Formula & Symmetry & Case & Theory & Remark & Electron band mass [mₑ] \\
\hline
Ga$_4$Se$_3$S & Cm, monoclinic & nanosheet, layer count 2 & DFT (LDA) & - & 0.15 \\
GaScAlBN$_4$ & Aem2, orthorhombic & - & DFT-PBE & - & 1.12 \\
Ge$_2$BiSbSe$_5$ & Cm, monoclinic & - & DFT-PBE & - & 0.20 \\
La2YScO6 & R3 & - & AM05 & - & 1.41 \\
Sr$_2$HfZrO$_6$ & C2/m, monoclinic & - & DFT-PBE & - & 0.62 \\
YScTa2O8 & P2 & - & DFT-PBE & doubtful & 1.79 \\
HfZrCl$_8$ & P2, monoclinic & - & PBE+D3(BJ) & doubtful & 6.67 \\
Bi$_3$SbTe$_6$ & Pm, monoclinic & nanosheet, layer count 2 & r²SCAN+D3(BJ) & - & 0.10 \\
Hf$_4$TeS$_3$O$_{20}$ & Pm, monoclinic & - & DFT (LDA) & doubtful & 1.88 \\
TiGeN2O & Cc & - & DFT-PBEsol & doubtful & 2.09 \\
Al$_2$InGa$_3$AsN$_5$ & P3, trigonal & - & AM05 & - & 0.17 \\
TiGe$_2$O$_6$ & C2, monoclinic & - & LAK & - & 1.06 \\
SiGeCOS & Cc, monoclinic & - & LAK & doubtful & 0.62 \\
In$_3$AlP$_4$ & Cm, monoclinic & - & DFT-PBEsol & - & 0.09 \\
WMo$_2$S$_3$Se$_3$ & Cm, monoclinic & - & PBE+D3(BJ) & doubtful & 0.59 \\
Na4SeSO8 & F222, No. 22 & - & DFT-PBE & - & 0.70 \\